Computed values

With DFT (PBEsol), we obtain for VNbO₄ [Pmc2₁, orthorhombic] a cell volume per atom of 12 Å³/atom.
Calculations on AgIBr₂ [C2/m, monoclinic] with r2SCAN meta-GGA yield a cell volume per atom of 32 Å³/atom.
Calculations on Cu₃ZnAu₁₂ [Im3̄m, cubic] with r2SCAN meta-GGA yield a cell volume per atom of 16 Å³/atom.
Calculations on Ga₃CuNiIr [P4mm, tetragonal] with r2SCAN meta-GGA yield a cell volume per atom of 13 Å³/atom.
With DFT (PBEsol), we obtain for SnSrRb₂Te₄ [I4̄2m, tetragonal] a cell volume per atom of 37 Å³/atom.
With PET-OMat-S (machine-learned potential), we obtain for Pt₂VSi₃ [P4̄m2, tetragonal] a cell volume per atom of 16 Å³/atom.
With SCAN+rVV10, we obtain for IrLi₂Br₆ [P3̄1m, trigonal] a cell volume per atom of 25 Å³/atom.
With r2SCAN meta-GGA, we obtain for Sr₂Ba₂N₂FBr [P2/m, monoclinic] a cell volume per atom of 24 Å³/atom.
Calculations on In₄RbI₅ [I4/m, tetragonal] with DFT (PBEsol) yield a cell volume per atom of 41 Å³/atom.
With bond-order (force field), we obtain for Cd₅Se₂Te₃ [Imm2, orthorhombic] a cell volume per atom of 31 Å³/atom.
With MACE-MPA-0 (machine-learned potential), we obtain for PbGe₃Se₃Te [Cm, monoclinic] (remark: doubtful: this method may have relaxed the cell to another structure than the given one) a cell volume per atom of 26 Å³/atom.
With r2SCAN meta-GGA, we obtain for In2Al3GaP6 [Cm] a cell volume per atom of 22 Å³/atom.